DFT results

Crystal & Space group & System & Method & Remark & Result \\
\hline
LuAlO3 & R-3c & - & HSE & - & theoretical bandgap energy 6.9 eV \\
PbTiF6 & Fm-3m & - & HSE & without LO-TO splitting & highest Γ-point phonon frequency 638 1/cm \\
BeCu2SiSe4 & I-42m & - & MS-PBEl & doubtful: it includes the strain energy of another functional's geometry & formation energy from the elements -0.3 eV per atom \\
CsRbLi2I4 & Imm2 & -2% biaxial strain in the (100) plane & r²SCAN & - & theoretical bandgap energy 4.3 eV \\
V3Re & Fm-3m & - & GGA-PBEsol & - & average volume per atom 13 Å³/atom \\
YPO2S & P3m1 & - & r²SCAN+rVV10 & - & theoretical bandgap energy 2.5 eV \\
AgYSSe & R3m & - & MACE-MPA-0 (machine-learned potential) & without LO-TO splitting & highest Γ-point phonon frequency 217 1/cm \\
wurtzite BeTe & P63mc & +2.4% biaxial strain in the (0001) plane, other dimensions held & GGA-PBEsol & - & elastic strain energy 10.95 meV atom⁻¹; mean biaxial stress (tension positive) 3.357 GPa \\
Ta2Nb & I4/mmm & - & PET-MAD-S 1.6 (machine-learned potential) & - & lowest ω_opt(Γ) (< 0 if imaginary) 117.1 1/cm \\
Heusler YAu2In & Fm-3m & - & HSE & - & N(E) within ~0.2 eV of EF 0.350 states/eV per atom \\
K3AgTe & P6_3/m & - & SevenNet-l3i5 (machine-learned potential) & - & average volume per atom 40 Å³/atom \\
B2 MnPd & - & +2% biaxial strain in the (110) plane & HSE & not the ground state; doubtful & elastic strain energy 3.173 meV atom⁻¹ \\